formula & symmetry & system & lab value & theory & remark & result \\
\hline
AgBiOSe & P4/nmm & - & - & MACE-MPA-0+D3(BJ) (machine-learned potential) & - & lowest optical phonon frequency at Γ (imaginary shown as negative) 40.63 1/cm \\
Ba$_{2}$BN$_{2}$Cl & #166 & - & - & GGA-PBEsol & - & volume per atom 23.5 Å3/atom \\
Ag$_{2}$Cu$_{5}$Al & #139 & on the lattice of Ag2Zn5Al & - & r²SCAN & - & ab-plane electron-phonon resistivity at 300 K 8.179 μΩ cm; phonon-limited resistivity along the c axis at 300 K 8.532 μΩ cm; electron-phonon mass enhancement parameter λ 0.376; electronic mean free path at T = 300 K 12.51 nm \\
YCuSe2 & P3m1 & - & - & GGA-PBEsol & - & volume per atom 22.3 Å3/atom \\
Ga5N2P2Sb & R3m & - & - & PET-OMat-S (machine-learned potential) & - & elastic modulus C$_{44}$ 32.84 GPa; VRH Poisson's ratio 0.295; v$_{L}$ (polycrystal) 4.930 km/s; polycrystalline transverse sound velocity 2.660 km/s; Debye temperature Θ$_{D}$ from the average sound velocity 334.0 K \\
Sr$_{3}$CaS$_{2}$O$_{2}$ & #65 & - & - & HSE & doubtful: it includes the strain energy of another functional's geometry & ΔE$_{f}$ -2.28 eV per atom \\
Ag$_{3}$As & #221 & - & - & HSE & - & mass density 5.319 g/cc; ⟨d$_{NN}$⟩ 2.496 Å; a 4.992 Å; average distance from the Ag site to its 2 nearest neighbors 2.496 Å \\
ScPtCu & #107 & - & - & GGA-PBEsol & - & lowest optical phonon frequency at Γ (imaginary shown as negative) 125.3 1/cm \\
Pb$_{2}$SnSTe$_{2}$ & #156 & -1.6% biaxial strain in the (0001) plane & - & HSE & - & computed lowest direct band-gap energy E$_{dir}$ 0.720 eV; strain energy E$_{s}$ 3.669 meV atom⁻¹; mean biaxial stress (tension positive) -1.136 GPa \\
perovskite YGaO3 & Pnma & - & - & LDA & doubtful: it includes the strain energy of another functional's geometry & ΔE$_{f}$ -3.07 eV per atom \\
GdNiAs & #194 & on the lattice of LaNiAs & - & SevenNet-0 (machine-learned potential) & without LO-TO splitting & highest optical phonon frequency at Γ 211 1/cm \\
Hf2GaC & R-3m & on the lattice of Ti2GaC & - & r2SCAN+rVV10 & - & electronic DOS in a window of about ±0.2 eV centered on the Fermi energy 0.290 states/eV per atom; average Fermi velocity 6.227 10⁵ m/s \\
Cs$_{4}$ZnAsP & #160 & - & - & GGA-PBEsol & - & bulk elastic modulus 14 GPa \\
ε-NiIn & #191 & - & - & GGA-PBEsol & - & electronic DOS in a window of about ±0.2 eV centered on the Fermi energy 0.515 states/eV per atom; direction-averaged ω$_{p}$ 5.104 eV; unscreened plasma energy in the basal plane 3.009 eV; Drude plasma frequency for light polarized along c 7.750 eV; mean ρ$_{0}$ × λ over crystal directions 12.98 10⁻¹⁶ Ω m²; ρλ figure of merit for basal-plane transport 30.57 10⁻¹⁶ Ω m² \\
Ba$_{2}$AgAs & #225 & - & - & BEEF-vdW & - & elastic modulus C$_{44}$ 16.01 GPa; VRH Poisson's ratio 0.236; v$_{L}$ (polycrystal) 3.147 km/s; polycrystalline transverse sound velocity 1.849 km/s; Debye temperature Θ$_{D}$ from the average sound velocity 189.2 K \\
SrPd$_{2}$In & #194 & +1% uniaxial strain along [11-20] & - & HSE & - & volume per atom 24.1 Å3/atom \\
Zn$_{4}$OTe$_{3}$ & #215 & +1.5% biaxial strain in the (001) plane & - & HSE & - & volume per atom 24.0 Å3/atom \\
Hf$_{2}$Mo$_{2}$SSe$_{5}$Te$_{2}$ & #6 & - & - & LDA & - & electronic DOS in a window of about ±0.4 eV centered on the Fermi energy 0.604 states/eV per atom \\
Li$_{2}$BaCaAs$_{2}$ & #164 & - & - & GGA-PBEsol & - & lowest optical phonon frequency at Γ (imaginary shown as negative) 72.98 1/cm \\
In$_{2}$O$_{3}$ & #12 & - & In2O3 (Ia-3): electronic permittivity 4.08 (single crystal); In2O3 (cubic, Ia-3): refractive index 2.093 (at 589 nm) & GGA-PBEsol & doubtful & mean high-frequency relative permittivity 5.258; directionally averaged long-wavelength refractive index 2.293 \\
WSi$_{3}$C$_{4}$ & #38 & -4.5% biaxial strain in the (001) plane & - & MGGAC & - & electronic DOS in a window of about ±0.2 eV centered on the Fermi energy 0.167 states/eV per atom \\
Pb$_{2}$HgSnSe$_{4}$ & #10 & - & - & MACE-MPA-0 (machine-learned potential) & - & G$_{H}$ 10.16 GPa; VRH Young's modulus 28.38 GPa; VRH Poisson's ratio 0.397; v$_{L}$ (polycrystal) 2.751 km/s; polycrystalline transverse sound velocity 1.140 km/s; Debye temperature Θ$_{D}$ from the average sound velocity 126.7 K \\
Ga$_{2}$Al$_{5}$As$_{5}$Sb$_{2}$ & #160 & - & - & HSE & - & average electron effective mass 0.35 mₑ \\
Zr$_{2}$PtS$_{3}$Se$_{3}$ & #156 & - & - & HSE06+D3(BJ) & - & computed lowest direct band-gap energy E$_{dir}$ 1.326 eV; hole effective mass (harmonic mean over directions) 0.530 mₑ; G$_{H}$ 36.14 GPa; VRH Young's modulus 87.67 GPa; elastic modulus C$_{11}$ 159.5 GPa; elastic modulus C$_{12}$ 36.58 GPa \\